crystal  symmetry  system  functional  remark  result
zinc blende ZnS  -  N replacing S, M_tot = 0 μ_B at q = +1, M_tot = 1 μ_B at q = 0  HISS  it has rearranged away from the named sites; a lower electronic state was found; such values missed their lab check  reorganisation energy λ for q = +1, starting at the q = 0 equilibrium geometry 1.29 eV; reorganisation energy λ for q = 0, starting at the q = +1 equilibrium geometry 3.60 eV
wurtzite ZnO  -  Ir replacing Zn, M_tot = 1 μ_B at q = +2, M_tot = 2 μ_B at q = +1  HSE06  such values missed their lab check  reorganisation energy λ for q = +2, starting at the q = +1 equilibrium geometry 1.04 eV; Huang–Rhys factor S for relaxation in charge state +2 from the geometry of charge state +1 31; energy of the effective phonon mode at charge +2, 1D configuration coordinate for the +2/+1 transition 30 meV; reorganisation energy λ for q = +1, starting at the q = +2 equilibrium geometry 1.08 eV; Huang–Rhys factor S for relaxation in charge state +1 from the geometry of charge state +2 34; energy of the effective phonon mode at charge +1, 1D configuration coordinate for the +2/+1 transition 28 meV
zinc blende GaAs  -  pair made of Se replacing As and an As monovacancy, M_tot = 0 μ_B at q = +2, M_tot = 1 μ_B at q = +1  HSE06  one charge is never the lowest (negative U); the pair isn't bound at some charges; such values missed their lab check  reorganisation energy λ for q = +2, starting at the q = +1 equilibrium geometry 0.57 eV; reorganisation energy λ for q = +1, starting at the q = +2 equilibrium geometry 0.53 eV
4H-SiC  P63mc  B on C's site next to Mg on Si's site, on the hexagonal site of Si and the quasi-cubic site of C, net spin 2 μB at charge +1 and 1 μB at charge 0, in a metastable form at charge +1  HISS  one charge is never the lowest (negative U); such values missed their lab check  reorganisation energy λ for q = +1, starting at the q = 0 equilibrium geometry 0.36 eV; Huang–Rhys factor S for relaxation in charge state +1 from the geometry of charge state 0 5.9; energy of the effective phonon mode at charge +1, 1D configuration coordinate for the +1/0 transition 53 meV; reorganisation energy λ for q = 0, starting at the q = +1 equilibrium geometry 0.44 eV; Huang–Rhys factor S for relaxation in charge state 0 from the geometry of charge state +1 6.3; energy of the effective phonon mode at charge 0, 1D configuration coordinate for the +1/0 transition 63 meV
MgO  Fm-3m  Sc on Mg's site, net spin 0 μB at charge +1 and 1 μB at charge 0  r²SCAN  such values missed their lab check  reorganisation energy λ for q = +1, starting at the q = 0 equilibrium geometry 1.26 eV; Huang–Rhys factor S for relaxation in charge state +1 from the geometry of charge state 0 16; energy of the effective phonon mode at charge +1, 1D configuration coordinate for the +1/0 transition 75 meV; energy of the effective phonon mode at charge 0, 1D configuration coordinate for the +1/0 transition 69 meV; emission FWHM at 0 K for hole capture in charge state 0 0.75 eV
wurtzite GaN  P6₃mc  pair made of Be replacing Ga and Zn replacing Ga, M_tot = 1 μ_B at q = -1, M_tot = 0 μ_B at q = -2  DD-r2SCAN  the pair isn't bound at some charges; such values missed their lab check  reorganisation energy λ for q = -1, starting at the q = -2 equilibrium geometry 0.52 eV; Huang–Rhys factor S for relaxation in charge state -1 from the geometry of charge state -2 15; energy of the effective phonon mode at charge -1, 1D configuration coordinate for the -1/-2 transition 28 meV; reorganisation energy λ for q = -2, starting at the q = -1 equilibrium geometry 0.85 eV; Huang–Rhys factor S for relaxation in charge state -2 from the geometry of charge state -1 19; energy of the effective phonon mode at charge -2, 1D configuration coordinate for the -1/-2 transition 41 meV
alpha-Al₂O₃  -  C replacing Al, total magnetic moment 0 μB for q = -1 and 1 μB for q = -2, metastable configuration at q = -1  r²SCAN  it has rearranged away from the named sites; one charge is never the lowest (negative U); such values missed their lab check  reorganisation energy λ for q = -1, starting at the q = -2 equilibrium geometry 2.18 eV; reorganisation energy λ for q = -2, starting at the q = -1 equilibrium geometry 2.27 eV
low quartz (SiO₂)  -  pair made of S replacing O and Sn replacing Si, total magnetic moment 1 μB for q = +3 and 0 μB for q = +2, metastable configuration at q = +3  HSE06  it has rearranged away from the named sites; one charge is never the lowest (negative U); an unsure charge correction; such values missed their lab check  reorganisation energy λ for q = +3, starting at the q = +2 equilibrium geometry 1.14 eV; Huang–Rhys factor S for relaxation in charge state +3 from the geometry of charge state +2 39; energy of the effective phonon mode at charge +3, 1D configuration coordinate for the +3/+2 transition 22 meV; reorganisation energy λ for q = +2, starting at the q = +3 equilibrium geometry 1.27 eV; Huang–Rhys factor S for relaxation in charge state +2 from the geometry of charge state +3 44; energy of the effective phonon mode at charge +2, 1D configuration coordinate for the +3/+2 transition 22 meV
monoclinic HfO₂  P2₁/c  pair made of Al replacing Hf and an O monovacancy, O site with 3 Hf ligands, mean bond length 2.08 Å, net spin moment 1 μB when the charge is 0 and 0 μB when it is -1, metastable geometry at charge -1  HSE06  such values missed their lab check  reorganisation energy λ for q = 0, starting at the q = -1 equilibrium geometry 1.10 eV; Huang–Rhys factor S for relaxation in charge state 0 from the geometry of charge state -1 35; energy of the effective phonon mode at charge 0, 1D configuration coordinate for the 0/-1 transition 26 meV; reorganisation energy λ for q = -1, starting at the q = 0 equilibrium geometry 0.94 eV; Huang–Rhys factor S for relaxation in charge state -1 from the geometry of charge state 0 31; energy of the effective phonon mode at charge -1, 1D configuration coordinate for the 0/-1 transition 24 meV
Si-I  -  pair made of a substitutional Au atom and a substitutional Se atom, M_tot = 1 μ_B at q = 0, M_tot = 0 μ_B at q = -1  DD-r2SCAN  such values missed their lab check  reorganisation energy λ for q = 0, starting at the q = -1 equilibrium geometry 0.15 eV; Huang–Rhys factor S for relaxation in charge state 0 from the geometry of charge state -1 9.2; energy of the effective phonon mode at charge 0, 1D configuration coordinate for the 0/-1 transition 16 meV; reorganisation energy λ for q = -1, starting at the q = 0 equilibrium geometry 0.13 eV; Huang–Rhys factor S for relaxation in charge state -1 from the geometry of charge state 0 8.4; energy of the effective phonon mode at charge -1, 1D configuration coordinate for the 0/-1 transition 15 meV
beta-Si3N4  P63/m  interstitial Ta, net spin 0 μB at charge -1 and 1 μB at charge -2, in a metastable form at charge -1  HISS  one charge is never the lowest (negative U); a lower electronic state was found; the same atoms are lower as another defect; such values missed their lab check  reorganisation energy λ for q = -1, starting at the q = -2 equilibrium geometry 0.61 eV; Huang–Rhys factor S for relaxation in charge state -1 from the geometry of charge state -2 11; energy of the effective phonon mode at charge -1, 1D configuration coordinate for the -1/-2 transition 44 meV; reorganisation energy λ for q = -2, starting at the q = -1 equilibrium geometry 0.60 eV; Huang–Rhys factor S for relaxation in charge state -2 from the geometry of charge state -1 10; energy of the effective phonon mode at charge -2, 1D configuration coordinate for the -1/-2 transition 46 meV
HfZrO₄  Pc  Au replacing Hf, M_tot = 0 μ_B at q = -3, M_tot = 1 μ_B at q = -4  HSE06  it has rearranged away from the named sites; one charge is never the lowest (negative U); such values missed their lab check  reorganisation energy λ for q = -3, starting at the q = -4 equilibrium geometry 1.50 eV; Huang–Rhys factor S for relaxation in charge state -3 from the geometry of charge state -4 90; energy of the effective phonon mode at charge -3, 1D configuration coordinate for the -3/-4 transition 14 meV; energy of the effective phonon mode at charge -4, 1D configuration coordinate for the -3/-4 transition 18 meV
bixbyite In₂O₃  -  As replacing O, total magnetic moment 0 μB for q = +3 and 1 μB for q = +2, metastable configuration at q = +3  r²SCAN  it has rearranged away from the named sites; a lower electronic state was found; one charge is never the lowest (negative U); from an extrapolated curve; such values missed their lab check  reorganisation energy λ for q = +2, starting at the q = +3 equilibrium geometry 1.50 eV
cubic C  Fd3̄m  substitutional Mg atom, M_tot = 3 μ_B at q = +1, M_tot = 2 μ_B at q = 0  DD-r2SCAN  such values missed their lab check  reorganisation energy λ for q = +1, starting at the q = 0 equilibrium geometry 0.16 eV; Huang–Rhys factor S for relaxation in charge state +1 from the geometry of charge state 0 2.2; energy of the effective phonon mode at charge +1, 1D configuration coordinate for the +1/0 transition 76 meV; reorganisation energy λ for q = 0, starting at the q = +1 equilibrium geometry 0.18 eV; Huang–Rhys factor S for relaxation in charge state 0 from the geometry of charge state +1 2.2; energy of the effective phonon mode at charge 0, 1D configuration coordinate for the +1/0 transition 81 meV
α-As₂Te₃  -  Ni in an interstitial position  HSE06  a lower state may be missing; unreliable, as a larger cell changes the relaxation energy greatly; this method missed its lab check on levels  relaxation energy for electron capture in charge state +1 0.20 eV
wurtzite AlN  P6₃mc  P replacing Al, M_tot = 0 μ_B at q = 0, M_tot = 1 μ_B at q = -1  r²SCAN  one charge is never the lowest (negative U); from an extrapolated curve; such values missed their lab check  reorganisation energy λ for q = -1, starting at the q = 0 equilibrium geometry 1.64 eV; Huang–Rhys factor S for relaxation in charge state -1 from the geometry of charge state 0 40
monoclinic ZrO₂  -  Pt replacing Zr, M_tot = 0 μ_B at q = -2, M_tot = 1 μ_B at q = -3  HISS  one charge is never the lowest (negative U); such values missed their lab check  reorganisation energy λ for q = -2, starting at the q = -3 equilibrium geometry 1.76 eV; Huang–Rhys factor S for relaxation in charge state -2 from the geometry of charge state -3 33; energy of the effective phonon mode at charge -2, 1D configuration coordinate for the -2/-3 transition 50 meV; energy of the effective phonon mode at charge -3, 1D configuration coordinate for the -2/-3 transition 40 meV
anatase TiO2  I41/amd  Co on Ti's site, net spin 4 μB at charge -1 and 3 μB at charge -2  HISS  such values missed their lab check  reorganisation energy λ for q = -1, starting at the q = -2 equilibrium geometry 1.02 eV; Huang–Rhys factor S for relaxation in charge state -1 from the geometry of charge state -2 15; energy of the effective phonon mode at charge -1, 1D configuration coordinate for the -1/-2 transition 59 meV; reorganisation energy λ for q = -2, starting at the q = -1 equilibrium geometry 0.98 eV; Huang–Rhys factor S for relaxation in charge state -2 from the geometry of charge state -1 16; energy of the effective phonon mode at charge -2, 1D configuration coordinate for the -1/-2 transition 53 meV
monoclinic InGaZnO₄  P2/m  pair made of Sn replacing Ga and a Ga monovacancy, no cation disorder, net spin moment 1 μB in charge state +1 and 2 μB in charge state 0, charge state +1 being a metastable configuration  r²SCAN  may be a broken-symmetry spin state; one charge is never the lowest (negative U); the spin is unsure; one charge would lose its carrier to a band; from an extrapolated curve; such values missed their lab check  reorganisation energy λ for q = +1, starting at the q = 0 equilibrium geometry 0.38 eV; Huang–Rhys factor S for relaxation in charge state +1 from the geometry of charge state 0 10
rutile GeO2  P42/mnm  Mo on Ge's site, net spin 2 μB at charge 0 and 3 μB at charge -1  r²SCAN  one charge would lose its carrier to a band; from an extrapolated curve; such values missed their lab check  reorganisation energy λ for q = -1, starting at the q = 0 equilibrium geometry 0.64 eV; Huang–Rhys factor S for relaxation in charge state -1 from the geometry of charge state 0 7.7
rutile SnO₂  P4₂/mnm  Zn replacing Sn, M_tot = 2 μ_B at q = 0, M_tot = 1 μ_B at q = -1  r²SCAN  the same atoms are lower as another defect; from an extrapolated curve; such values missed their lab check  reorganisation energy λ for q = 0, starting at the q = -1 equilibrium geometry 0.33 eV; Huang–Rhys factor S for relaxation in charge state 0 from the geometry of charge state -1 5.4
monoclinic Ga₂O₃  -  pair made of C replacing O and an O monovacancy, first O site 3-coordinate by Ga, mean 1.91 Å, second O site 4-coordinate by Ga, mean 2.01 Å, spin-only moments 1 μB (charge -1) and 0 μB (charge -2), charge -2 in a higher-lying local minimum  HISS  one charge is never the lowest (negative U); such values missed their lab check  reorganisation energy λ for q = -1, starting at the q = -2 equilibrium geometry 1.25 eV; Huang–Rhys factor S for relaxation in charge state -1 from the geometry of charge state -2 37; energy of the effective phonon mode at charge -1, 1D configuration coordinate for the -1/-2 transition 28 meV; reorganisation energy λ for q = -2, starting at the q = -1 equilibrium geometry 1.18 eV; Huang–Rhys factor S for relaxation in charge state -2 from the geometry of charge state -1 35; energy of the effective phonon mode at charge -2, 1D configuration coordinate for the -1/-2 transition 28 meV
alpha-CaF₂  -  Y replacing Ca, M_tot = 0 μ_B at q = +1, M_tot = 1 μ_B at q = 0  HISS  one charge is never the lowest (negative U); such values missed their lab check  reorganisation energy λ for q = +1, starting at the q = 0 equilibrium geometry 1.84 eV; Huang–Rhys factor S for relaxation in charge state +1 from the geometry of charge state 0 42; energy of the effective phonon mode at charge +1, 1D configuration coordinate for the +1/0 transition 40 meV; energy of the effective phonon mode at charge 0, 1D configuration coordinate for the +1/0 transition 38 meV; emission FWHM at 0 K for hole capture in charge state 0 0.68 eV
tetragonal SrTiO₃  -  Ti monovacancy, total magnetic moment 0 μB for q = -2 and 1 μB for q = -3, metastable configuration at q = -2  DD-r2SCAN  one charge is never the lowest (negative U); depends on the cell's size; may include a distortion of the host itself; from an extrapolated curve; such values missed their lab check  reorganisation energy λ for q = -2, starting at the q = -3 equilibrium geometry 3.80 eV; reorganisation energy λ for q = -3, starting at the q = -2 equilibrium geometry 4.15 eV
zinc blende SiGe  -  pair made of B replacing Si and a Si monovacancy, chemically ordered alloy, total spin moment of 1 μ_B in the -2 charge state and 0 μ_B in the -3 charge state  r²SCAN  the spin is unsure; the same atoms are lower as another defect; the pair isn't bound at some charges; one charge would lose its carrier to a band; such values missed their lab check  reorganisation energy λ for q = -2, starting at the q = -3 equilibrium geometry 0.10 eV; Huang–Rhys factor S for relaxation in charge state -2 from the geometry of charge state -3 8.7; energy of the effective phonon mode at charge -2, 1D configuration coordinate for the -2/-3 transition 11 meV; reorganisation energy λ for q = -3, starting at the q = -2 equilibrium geometry 0.12 eV; Huang–Rhys factor S for relaxation in charge state -3 from the geometry of charge state -2 11; energy of the effective phonon mode at charge -3, 1D configuration coordinate for the -2/-3 transition 11 meV
zinc blende AlAs  -  H in an interstitial position, M_tot = 0 μ_B at q = +1, M_tot = 1 μ_B at q = 0  HISS  one charge is never the lowest (negative U); from an extrapolated curve; such values missed their lab check  reorganisation energy λ for q = 0, starting at the q = +1 equilibrium geometry 0.95 eV
rhombohedral LaAlO3  R-3c  Sr on La's site, net spin 1 μB at charge 0 and 0 μB at charge -1  HISS  from an extrapolated curve; such values missed their lab check  reorganisation energy λ for q = 0, starting at the q = -1 equilibrium geometry 1.14 eV; Huang–Rhys factor S for relaxation in charge state 0 from the geometry of charge state -1 33